Calculated properties

At the PET-OMAD-S (machine-learned potential) level, Ag2Se2Sr [P-3m1, trigonal] shows a Voigt–Reuss–Hill shear modulus of 15.53 GPa, an aggregate Young's modulus Y (VRH) of 42.44 GPa, an elastic stiffness c11 of 85.24 GPa, an elastic stiffness c12 of 42.30 GPa, an elastic stiffness c13 of 36.95 GPa and an elastic stiffness c33 of 76.51 GPa.

According to PET-OMat-S (machine-learned potential), CuP2Sc6 [P-62m, hexagonal] has a Voigt–Reuss–Hill shear modulus of 38.44 GPa, an aggregate Young's modulus Y (VRH) of 99.87 GPa, an elastic stiffness c11 of 130.0 GPa, an elastic stiffness c12 of 68.54 GPa, an elastic stiffness c13 of 64.31 GPa and an elastic stiffness c33 of 99.44 GPa.

At the PET-OMat-S (machine-learned potential) level, AlN6Sc5 [Cmmm, orthorhombic] shows a Voigt–Reuss–Hill shear modulus of 150.6 GPa, an aggregate Young's modulus Y (VRH) of 359.9 GPa, a Poisson's ratio from the Hill-averaged bulk and shear moduli of 0.195, an aggregate compressional wave velocity VP of 9.750 km s⁻¹, an aggregate shear-wave velocity VS of 6.003 km s⁻¹ and a Debye temperature from elastic constants of 883.6 K.

At the PBEsol level, Ag2In2Se3Te [C2, monoclinic] shows a Voigt–Reuss–Hill shear modulus of 14.23 GPa, an aggregate Young's modulus Y (VRH) of 39.06 GPa, a Poisson's ratio from the Hill-averaged bulk and shear moduli of 0.372, an aggregate compressional wave velocity VP of 3.452 km s⁻¹, an aggregate shear-wave velocity VS of 1.557 km s⁻¹ and a Debye temperature from elastic constants of 170.9 K.

At the PET-OMAD-S (machine-learned potential) level, Ca2GeTe3 [P-3m1] shows a Voigt–Reuss–Hill shear modulus of 26.94 GPa, an aggregate Young's modulus Y (VRH) of 66.04 GPa, an elastic stiffness c11 of 72.54 GPa, an elastic stiffness c12 of 17.53 GPa, an elastic stiffness c13 of 28.52 GPa and an elastic stiffness c33 of 66.91 GPa.

According to PET-OMat-S (machine-learned potential), Al4LaY5 [P4/mmm, tetragonal] has a Voigt–Reuss–Hill shear modulus of 27.68 GPa, an aggregate Young's modulus Y (VRH) of 69.85 GPa, an elastic stiffness c11 of 70.04 GPa, an elastic stiffness c12 of 37.06 GPa, an elastic stiffness c13 of 42.63 GPa and an elastic stiffness c33 of 56.71 GPa.

At the PET-OMAD-S (machine-learned potential) level, BrCuO2Sr2 [R-3m, rhombohedral] shows a Voigt–Reuss–Hill shear modulus of 19.81 GPa, an aggregate Young's modulus Y (VRH) of 52.81 GPa, an elastic stiffness c11 of 84.64 GPa, an elastic stiffness c12 of 40.95 GPa, an elastic stiffness c13 of 34.60 GPa and an elastic stiffness c33 of 83.75 GPa.

At the PET-OMat-S (machine-learned potential) level, Ru2Ta [P63/mmc, hexagonal] shows a Voigt–Reuss–Hill shear modulus of 72.09 GPa, an aggregate Young's modulus Y (VRH) of 197.6 GPa, an elastic stiffness c11 of 377.6 GPa, an elastic stiffness c12 of 260.5 GPa, an elastic stiffness c13 of 141.1 GPa and an elastic stiffness c33 of 456.2 GPa.

According to PBEsol, LaO6Ra2Ru [Fm-3m, cubic] (remark: not the ground state) has a Voigt–Reuss–Hill shear modulus of 56.80 GPa, an aggregate Young's modulus Y (VRH) of 149.3 GPa, an elastic stiffness c11 of 257.9 GPa, an elastic stiffness c12 of 72.17 GPa, an elastic stiffness c44 of 40.41 GPa and a Poisson's ratio from the Hill-averaged bulk and shear moduli of 0.314.

At the PBEsol level, NaSe2Tl [R-3m, rhombohedral] shows a Voigt–Reuss–Hill shear modulus of 17.06 GPa, an aggregate Young's modulus Y (VRH) of 44.37 GPa, an elastic stiffness c11 of 64.18 GPa, an elastic stiffness c12 of 35.32 GPa, an elastic stiffness c13 of 22.05 GPa and an elastic stiffness c33 of 52.12 GPa.

According to HISS, BaCaSi4 [C2221, orthorhombic] has a Voigt–Reuss–Hill shear modulus of 37.25 GPa, an aggregate Young's modulus Y (VRH) of 93.98 GPa, a maximum phonon frequency at Γ (simulation cell) of 444.8 cm-1, a mixing energy relative to BaSi2 and CaSi2 in the P4332 structure of 7.102 meV atom⁻¹, a Poisson's ratio from the Hill-averaged bulk and shear moduli of 0.261 and an aggregate compressional wave velocity VP of 5.776 km s⁻¹.

According to PET-MAD-S 1.6 (machine-learned potential), Hf3Pd2Sb6Ta [Fmm2, orthorhombic] has a Voigt–Reuss–Hill shear modulus of 39.54 GPa, an aggregate Young's modulus Y (VRH) of 105.9 GPa, a maximum phonon frequency at Γ (simulation cell) of 193.9 cm-1, a mixing energy relative to Ta2PdSb3 and Hf2PdSb3 in the P-4m2 structure of 3.336 meV atom⁻¹, a Poisson's ratio from the Hill-averaged bulk and shear moduli of 0.339 and an aggregate compressional wave velocity VP of 3.914 km s⁻¹.

At the PET-OMAD-S (machine-learned potential) level, As2Ba3H3SbZn3 [R3, rhombohedral] shows a Voigt–Reuss–Hill shear modulus of 30.68 GPa, an aggregate Young's modulus Y (VRH) of 75.54 GPa, an elastic stiffness c11 of 105.5 GPa, an elastic stiffness c12 of 31.12 GPa, an elastic stiffness c13 of 26.57 GPa and an elastic stiffness c33 of 59.27 GPa.

According to PET-MAD-S 1.6+D3(BJ) (machine-learned potential), At3BrHg2 [Cm, monoclinic] has a Voigt–Reuss–Hill shear modulus of 4.46 GPa, an aggregate Young's modulus Y (VRH) of 11.28 GPa, a maximum phonon frequency at Γ (simulation cell) of 208.5 cm-1, a mixing energy relative to HgAt2 and HgBr2 in the Cmc21 structure of 13.62 meV atom⁻¹, a Poisson's ratio from the Hill-averaged bulk and shear moduli of 0.265 and an aggregate compressional wave velocity VP of 1.349 km s⁻¹.

According to MACE-MPA-0 (machine-learned potential), MoNi2Ru [I-4m2, tetragonal] has a Voigt–Reuss–Hill shear modulus of 91.98 GPa, an aggregate Young's modulus Y (VRH) of 244.9 GPa, an elastic stiffness c11 of 295.0 GPa, an elastic stiffness c12 of 219.1 GPa, an elastic stiffness c13 of 198.4 GPa and an elastic stiffness c33 of 363.8 GPa.

At the PBEsol level, CdCl3Na [Pm-3m, cubic] shows a Voigt–Reuss–Hill shear modulus of 12.28 GPa, an aggregate Young's modulus Y (VRH) of 33.04 GPa, an elastic stiffness c11 of 66.39 GPa, an elastic stiffness c12 of 20.35 GPa and an elastic stiffness c44 of 7.84 GPa.

According to PBEsol, AlAsS3Se [P1, triclinic] has a Voigt–Reuss–Hill shear modulus of 12.35 GPa, an aggregate Young's modulus Y (VRH) of 30.61 GPa, a Poisson's ratio from the Hill-averaged bulk and shear moduli of 0.239, an aggregate compressional wave velocity VP of 3.365 km s⁻¹ and an aggregate shear-wave velocity VS of 1.971 km s⁻¹.

According to PET-OMat-S (machine-learned potential), Mg2CdZn2Te5 [R3m] has a Voigt–Reuss–Hill shear modulus of 14.71 GPa, an aggregate Young's modulus Y (VRH) of 38.93 GPa, an elastic stiffness c11 of 56.73 GPa, an elastic stiffness c12 of 27.93 GPa, an elastic stiffness c13 of 23.01 GPa and an elastic stiffness c33 of 68.56 GPa.

According to PBEsol, AgIn3Sb2Te2 [P-4m2, tetragonal] has a Voigt–Reuss–Hill shear modulus of 16.87 GPa, an aggregate Young's modulus Y (VRH) of 44.79 GPa, an elastic stiffness c11 of 70.21 GPa, an elastic stiffness c12 of 24.26 GPa, an elastic stiffness c13 of 36.10 GPa and an elastic stiffness c33 of 57.01 GPa.

At the PET-MAD-S 1.6 (machine-learned potential) level, Bi2CsRbSr2 [P4mm, tetragonal] shows a Voigt–Reuss–Hill shear modulus of 8.42 GPa, an aggregate Young's modulus Y (VRH) of 20.90 GPa, an elastic stiffness c11 of 31.61 GPa, an elastic stiffness c12 of 1.20 GPa, an elastic stiffness c13 of 8.14 GPa and an elastic stiffness c33 of 22.62 GPa.

At the SevenNet-0 (machine-learned potential) level, TaAgPtPd [I-4m2] shows a Voigt–Reuss–Hill shear modulus of 56.65 GPa, an aggregate Young's modulus Y (VRH) of 157.4 GPa, an elastic stiffness c11 of 283.5 GPa, an elastic stiffness c12 of 226.5 GPa, an elastic stiffness c13 of 206.0 GPa and an elastic stiffness c33 of 285.2 GPa.

At the MACE-MPA-0 (machine-learned potential) level, Ga2Al2B2Sb3P3 [C2] shows a Voigt–Reuss–Hill shear modulus of 32.47 GPa, an aggregate Young's modulus Y (VRH) of 85.67 GPa, a maximum phonon frequency at Γ (simulation cell) of 452.1 cm-1, a mixing energy relative to GaAlBP3 and GaAlBSb3 in the Imm2 structure of 19.37 meV atom⁻¹, a Poisson's ratio from the Hill-averaged bulk and shear moduli of 0.319 and an empirical Vickers hardness estimate of 4.902 GPa.

At the PBEsol level, Ag2I4InNa [P2/m, monoclinic] shows a Voigt–Reuss–Hill shear modulus of 8.10 GPa, an aggregate Young's modulus Y (VRH) of 22.16 GPa, a Poisson's ratio from the Hill-averaged bulk and shear moduli of 0.369, an aggregate compressional wave velocity VP of 2.606 km s⁻¹ and an aggregate shear-wave velocity VS of 1.189 km s⁻¹.

According to LDA, H3Na2Rb [Immm, orthorhombic] has a Voigt–Reuss–Hill shear modulus of 15.48 GPa, an aggregate Young's modulus Y (VRH) of 37.68 GPa, a Poisson's ratio from the Hill-averaged bulk and shear moduli of 0.217, an aggregate compressional wave velocity VP of 4.412 km s⁻¹ and an aggregate shear-wave velocity VS of 2.653 km s⁻¹.

At the PBEsol level, GeMg3O [Pm-3m, cubic] shows a Voigt–Reuss–Hill shear modulus of 60.31 GPa, an aggregate Young's modulus Y (VRH) of 144.8 GPa, an elastic stiffness c11 of 160.0 GPa, an elastic stiffness c12 of 40.72 GPa, an elastic stiffness c44 of 60.76 GPa and a Poisson's ratio from the Hill-averaged bulk and shear moduli of 0.200.

At the PET-OMat-S (machine-learned potential) level, CsSeTeY [R3m, rhombohedral] shows a Voigt–Reuss–Hill shear modulus of 17.99 GPa, an aggregate Young's modulus Y (VRH) of 44.95 GPa, an elastic stiffness c11 of 54.34 GPa, an elastic stiffness c12 of 15.56 GPa, an elastic stiffness c13 of 17.91 GPa and an elastic stiffness c33 of 57.30 GPa.

According to PET-MAD-S 1.6 (machine-learned potential), CdZn5S4Te2 [Cm] has a Voigt–Reuss–Hill shear modulus of 26.55 GPa, an aggregate Young's modulus Y (VRH) of 69.52 GPa, a Poisson's ratio from the Hill-averaged bulk and shear moduli of 0.309, an aggregate compressional wave velocity VP of 4.442 km s⁻¹, an aggregate shear-wave velocity VS of 2.333 km s⁻¹ and a Debye temperature from elastic constants of 271.8 K.

At the MACE-MPA-0 (machine-learned potential) level, Hf3ZrAu4Al4 [Imm2] shows a Voigt–Reuss–Hill shear modulus of 59.29 GPa, an aggregate Young's modulus Y (VRH) of 154.8 GPa, a maximum phonon frequency at Γ (simulation cell) of 336.8 cm-1, a mixing energy relative to ZrAuAl and HfAuAl in the P-6m2 structure of -1.839 meV atom⁻¹, a Poisson's ratio from the Hill-averaged bulk and shear moduli of 0.305 and an aggregate compressional wave velocity VP of 4.290 km s⁻¹.

At the MACE-MPA-0 (machine-learned potential) level, HfN2OTi [I4mm, tetragonal] shows a Voigt–Reuss–Hill shear modulus of 38.47 GPa, an aggregate Young's modulus Y (VRH) of 105.1 GPa, an elastic stiffness c11 of 166.2 GPa, an elastic stiffness c12 of 134.8 GPa, an elastic stiffness c13 of 92.00 GPa and an elastic stiffness c33 of 203.1 GPa.

According to MACE-MPA-0 (machine-learned potential), Cu2MgOSe3Sn [Cm, monoclinic] has a Voigt–Reuss–Hill shear modulus of 18.46 GPa, an aggregate Young's modulus Y (VRH) of 49.54 GPa, a Poisson's ratio from the Hill-averaged bulk and shear moduli of 0.342, an aggregate compressional wave velocity VP of 3.874 km s⁻¹, an aggregate shear-wave velocity VS of 1.900 km s⁻¹ and a Debye temperature from elastic constants of 229.4 K.

According to PBEsol, As2Na3Rb3 [R-3m, rhombohedral] has a Voigt–Reuss–Hill shear modulus of 5.13 GPa, an aggregate Young's modulus Y (VRH) of 13.54 GPa, an elastic stiffness c11 of 19.43 GPa, an elastic stiffness c12 of 6.71 GPa, an elastic stiffness c13 of 7.80 GPa and an elastic stiffness c33 of 31.23 GPa.

At the PBEsol level, CdHg2Te4Zn [P-4m2, tetragonal] shows a Voigt–Reuss–Hill shear modulus of 15.51 GPa, an aggregate Young's modulus Y (VRH) of 41.57 GPa, an elastic stiffness c11 of 67.72 GPa, an elastic stiffness c12 of 25.21 GPa, an elastic stiffness c13 of 37.04 GPa and an elastic stiffness c33 of 56.07 GPa.